Computed values

With MACE-MPA-0 (machine-learned potential), we obtain for an Al_Sn center (site 2 of 2) in ordered Sn0.25Si0.25Ge0.5 (space group Pmc21) (1 out of 8) a substitution energy E_sub of -0.10 eV.
Calculations on Pt substituting for Pd (site 4 of 4) in YTi2Pd9 (space group P4/mmm) (1 in 18) with r2SCAN+rVV10 yield a substitution energy E_sub of -0.38 eV.
With MACE-MPA-0 (machine-learned potential), we obtain for O substituting for N in Sr4N2BrI (space group R-3m) (1 in 8) a substitution energy E_sub of -3.19 eV.
With MACE-MPA-0 (machine-learned potential), we obtain for a Ca_La center (site 2 of 2) in Ga1 La5 Te8 (space group I-4) (1 out of 10) a substitution energy E_sub of 0.66 eV.
With SevenNet-l3i5+D3(BJ) (machine-learned potential), we obtain for a Cd_Hg center (5-fold site) in mercuric tellurite (space group P-1) (1 out of 8) a substitution energy E_sub of -1.73 eV.
Calculations on a Ge_Bi center in Bi1 La3 O1 (space group R-3m) (1 out of 7) with r2SCAN+rVV10 yield a substitution energy E_sub of 0.47 eV.
With optB88-vdW, we obtain for Bi substituting for Ca (site 3 of 3) in Ca5ZnO6 (space group C2/m) (1 in 20) (remark: doubtful: it includes the strain energy of another functional's geometry) a substitution energy E_sub of 6.49 eV.
Calculations on a Bi_Te center (site 5 of 6) in ordered W0.25Mo0.75S0.5Te1.5 (space group P3m1) (1 out of 18) with rev-vdW-DF2 yield a substitution energy E_sub of 0.96 eV.
Calculations on P substituting for Sn in In2SnTe (space group I-42d) (1 in 8) with SevenNet-0 (machine-learned potential) yield a substitution energy E_sub of -0.20 eV.
Calculations on a Si_Ga center in B1 Ga1 O4 Pb1 (space group Pnma) (1 out of 4) with r²SCAN yield a substitution energy E_sub of -0.52 eV.
Calculations on a Ca_Y center in M'-type yttrium orthotantalate (1 out of 4) with optB88-vdW (remark: doubtful: it includes the strain energy of another functional's geometry) yield a substitution energy E_sub of 4.03 eV.
With GGA-PBEsol, we obtain for a S_N center (site 3 of 6) in N6 Nb3 Ti1 Zr2 (space group P3m1) (1 out of 24) a substitution energy E_sub of 2.87 eV.